Simulation summary

compound  symmetry  system  theory  computed band gap [eV]  measured
Sr₄N₂HCl  R3̄m  -  HSE  2.93  -
Zn₅Se₄Te  I4̄m2  (100) plane strained biaxially by +2%  HSE  1.72  -
SrPbCdO₂ICl  Cm  in the CaPbCdO₂ICl lattice  WC  2.82  -
aluminum indium nitride (AlInN₂)  P4̄m2  -  DFT-LDA  1.10  Al0.5In0.5N (alloy, wurtzite, P63mc): optical gap = 2.56 eV (film, sputtered on sapphire, degenerate n-type 10^20-10^21 cm-3, Burstein-Moss shifted)
rock salt SrO  Fm3̄m  under an applied pressure of 12 GPa  AM05  3.15  SrO (Fm-3m) at ambient pressure: band gap = 5.8 eV
intermetallic V₅In  Cmmm  in the V₅Al lattice  GGA-PBEsol  0.00  -
CaMg₂NP  P4/mmm  -  HSE  0.91  -
strontium nickel ruthenium germanide (SrNiRuGe₂)  I4̄m2  (001) plane strained biaxially by -1.5%  rMS-RPBEl  0.00  -
tausonite (SrTiO₃)  -  applied [110]–[001] shear of +3.38%  HSE  3.22  unstrained SrTiO3 (Pm-3m): band gap = 3.2 eV (bulk)
intermetallic CoPdAg₂In  P3m1  -  PBEsol+DMFT  0.00  -
CoN  F-43m  at 3 GPa  MN12-L  0.00  -
B₅N₄P  Imm2  -  TPSS  0.45  -